Simulation summary

compound, system, functional, remark, result
"OH-terminated m-HfO2(-111) (terminal OH: 2.3 nm⁻², bridging OH: 2.3 nm⁻²)", "surface Hf atom (bonded to 6 O and H; 1.6 Å below the adsorbate-free surface's top heavy atom; one of 2 alike) beside intact adsorbed SiH4, surface coverage 0.76 nm⁻²", r2SCAN ΔSCF on r2SCAN+rVV10 geometries, "its lab check passed, but had no case like this; less sure for a transition metal in a compound", core-level Hf 4f7/2 binding-energy shift (relative to the substrate's own line) 0.06 eV; initial-state part of the Hf 4f7/2 shift (relative to the substrate's own line) 0.01 eV; final-state (screening) part of the Hf 4f7/2 shift (relative to the substrate's own line) 0.05 eV
"dried amorphous SiO2, with strained, exposed Si and 1.4 free OH per nm²", "Hf atom (in Cl3Hf; bonded to 3 Cl, and to O of the surface) of the adsorbed product of the step O-H* + HfCl4 → O-HfCl3* + HCl, coverage 0.69 per nm²", HSE06 ΔSCF on r2SCAN+rVV10 geometries, "not checked against measurements; one small patch, and a learned potential made the glass; the surface is metastable, as it has a lower form; the product may have lower forms; less sure for a transition metal in a compound", core-level Hf 4f7/2 binding-energy shift (relative to Hf bonded to 4 Cl in gaseous HfCl4) -0.89 eV